Computed values

## CH$_{4}$ on Si-terminated NiSi$_{2}$(111)
detailed balance with unit sticking on r²SCAN+rVV10//rev-vdW-DF2 results
remark: the same calculation in rev-vdW-DF2 missed its lab check on binding energies
log10 of the desorption rate constant in s⁻¹ (200 °C): 11.3
log10 of the desorption rate constant in s⁻¹ (300 °C): 11.3
log10 of the desorption rate constant in s⁻¹ (400 °C): 11.3

## GaAs(001)-β2(2×4), clean, reaction 2 P (top layer) → P2(g) + a dimer vacancy (desorption of a group V dimer) at the two atoms of one dimer (bare P and bare P), one of the top dimers, in-plane cell area 2.55 nm²
rev-vdW-DF2//r²SCAN+rVV10 results
remark: not checked against measurements; a lower path may exist; no saddle was found
activation barrier: 2.72 eV

## β-silicon nitride, titanium-on-silicon substitution
r²SCAN results
distance from the Ti atom to its nearest neighbour, N (charge 0): 1.88 Å
displacement of the Ti atom from the lattice site (charge 0): 0.08 Å
distance from the Ti atom to its nearest neighbour, N (charge -1): 1.93 Å
displacement of the Ti atom from the lattice site (charge -1): 0.20 Å

## S substituting for Si at the (114)[1-10] symmetric tilt grain boundary in C11b WSi2, substituting for Si 1.7 Å from the boundary plane, one solute atom per 0.82 nm²
r²SCAN results
remark: not checked against measurements
segregation energy from a substitutional site in bulk WSi2 (negative if bound): -1.37 eV

## rock-salt magnesia, defect pair of a missing oxygen atom and a missing magnesium atom, charge -1, spin 1/2, about C4v symmetry, nucleus: Mg with 5 O at 2.04 to 2.09 Å, with the most spin
PBEsol on HSE06 geometries results
quadrupole coupling eQVzz/h of ²⁵Mg: 4.50 MHz
net spin on the atom (in its Voronoi cell): 0.167 electrons

## amorphous In-Ga mixed oxide with a molar In-to-Ga ratio of 1:2, Ga atom (bonded to 4 O; 3.42 Å from the defect) at an O vacancy holding one H (charge -1; as H on metal; the missing O was bonded to 2 In and 1 Ga; nearest metals Ga at 1.5 Å, In at 2.0 Å, In at 2.4 Å, Ga at 3.0 Å and Ga at 3.4 Å)
r²SCAN results
remark: such values missed their lab check; a learned potential made the glass; metals trap two of the electrons, and in HSE06 such forms are almost never as stable as charge +1
quadrupole coupling C_Q of ⁷¹Ga: -18.9 MHz
field-gradient asymmetry η: 0.57

## BH$_{3}$* on B-precovered Rh(111), 23.8 B nm⁻², cell cross-section 1.01 nm^2
rev-vdW-DF2 results
remark: the surface itself rearranges; the layer rearranges into a lower form than its reference; an adsorbed state may be short-lived; the layer has a lower arrangement that the search missed
net Bader charge on the adsorbate: -0.33 e
work function change on adsorption: 0.18 eV
highest harmonic wavenumber of the adsorbate: 2534 cm-1

## V_O near the SiO$_{2}$/Si(111) interface, 2.5 Å into the a-SiO$_{2}$ layer from interface 2, bonded to 2 Si, E$_{F}$ at E$_{V}$(Si), reference: O$_{2}$ molecules
HSE06 results
remark: one site in one model; not checked against measurements
formation energy (charge +2): 6.69 eV
formation energy (charge 0): 4.94 eV